DFT results

Calculations on a neutral boron interstitial (Bᵢ) in Al₂CuNi₂Ti in Amm2 (24-atom cell) with r2SCAN yield a largest host-atom relaxation distance of 0.349 Å.
Calculations on a neutral hydrogen interstitial (Hᵢ) in ordered Hf₀.₆Zr₀.₄C in I4/mmm (50-atom cell) with r2SCAN yield a largest host-atom relaxation distance of 0.093 Å.
Calculations on a neutral hydrogen interstitial (Hᵢ) in Cd₂MgSeTe₂ in P3m1 (36-atom cell) with r2SCAN yield a largest host-atom relaxation distance of 0.613 Å.
With r2SCAN, we obtain for a neutral sulfur interstitial (Sᵢ) in ordered Mg₀.₁₂₅Zn₀.₈₇₅S₀.₁₂₅Se₀.₈₇₅ in Cm (32-atom cell) a largest host-atom relaxation distance of 1.018 Å.
Calculations on a neutral Ti interstitial in Hf3TiO8 in P-43m (24-atom cell) with HSE06 yield a largest host-atom relaxation distance of 0.107 Å.
Calculations on a neutral carbon interstitial (Cᵢ) in V₅P₃ in P6₃/mcm (32-atom cell) with r2SCAN yield a largest host-atom relaxation distance of 0.077 Å.
With r2SCAN, we obtain for a neutral hydrogen interstitial (Hᵢ) in ZrHf₅C₃N₃ in P3m1 (36-atom cell) a largest host-atom relaxation distance of 0.132 Å.
Calculations on a neutral Sn interstitial in Ag12InSn3 in P4/mmm (32-atom cell) with r2SCAN yield a largest host-atom relaxation distance of 1.285 Å.
With r2SCAN, we obtain for a neutral sulfur interstitial (Sᵢ) in Zr₂S₃ in P3̄1c (40-atom cell) a largest host-atom relaxation distance of 0.634 Å.
With r2SCAN, we obtain for a neutral aluminum interstitial (Alᵢ) in Al₃Ag₂La in P6/mmm (36-atom cell) a largest host-atom relaxation distance of 3.555 Å.
Calculations on a neutral oxygen interstitial (Oᵢ) in Mo₅VGe₂ in P4̄m2 (32-atom cell) with r2SCAN yield a largest host-atom relaxation distance of 0.240 Å.
Calculations on a neutral gold interstitial (Auᵢ) in Sn₈Cu₃Au₅ in P3m1 (48-atom cell) with r2SCAN yield a largest host-atom relaxation distance of 0.400 Å.